DFT results

La2Y2SbBi3 (Pmm2), 2 + 2 superlattice
functional: PET-OMAD-S+D3(BJ) (machine-learned potential)
formation energy per atom: -1.0 eV/atom

ordered NiSi0.75Ge0.25 (No. 6)
functional: PBEsol
remark: doubtful: it includes the strain energy of another functional's geometry
formation energy per atom: -0.5 eV/atom

MnCo2Ni (P3m1)
functional: SevenNet-0 (machine-learned potential)
formation energy per atom: 0.1 eV/atom

Ta2MoWN4 (No. 187), m/n superlattice, m = 2, n = 2
functional: PET-OMat-S (machine-learned potential)
formation energy per atom: -0.7 eV/atom

TiPtSe2Te2 (No. 156), m/n superlattice, m = 2, n = 2
functional: PBEsol
formation energy per atom: -0.6 eV/atom

In4AlGaN6 (No. 6), m/n superlattice, m = 1, n = 1
functional: PBE+D3
remark: doubtful: it includes the strain energy of another functional's geometry
formation energy per atom: -0.2 eV/atom

PtPdGe2 (No. 31)
functional: r2SCAN+rVV10
remark: doubtful: it includes the strain energy of another functional's geometry
formation energy per atom: -0.5 eV/atom

TaVNb2N4 (Pmm2), 1 + 1 superlattice
functional: PBE
remark: doubtful: it includes the strain energy of another functional's geometry
formation energy per atom: -1.1 eV/atom

RuRhNi2 (No. 156)
functional: PBEsol
formation energy per atom: 0.1 eV/atom

Y2TaNbO8 (P2), 1 + 1 superlattice
functional: PBEsol
formation energy per atom: -3.3 eV/atom

InAuB2C2 (No. 164)
functional: LDA
remark: doubtful: it includes the strain energy of another functional's geometry
formation energy per atom: 0.5 eV/atom

TiCrCoNiSb2 (No. 160), m/n superlattice, m = 1, n = 1
functional: PBE
formation energy per atom: -0.2 eV/atom

FeNiB2 (No. 31)
functional: r²SCAN
remark: doubtful: it includes the strain energy of another functional's geometry
formation energy per atom: -0.2 eV/atom

YGaN2 (No. 156)
functional: PET-MAD-S 1.6 (machine-learned potential)
formation energy per atom: -1.0 eV/atom

Li2SrTaNbO7 (No. 123), m/n superlattice, m = 2, n = 2
functional: PBEsol
formation energy per atom: -2.8 eV/atom

MgCdZn2O4 (No. 156), m/n superlattice, m = 1, n = 1
functional: PBE+D3
remark: doubtful: it includes the strain energy of another functional's geometry
formation energy per atom: -1.6 eV/atom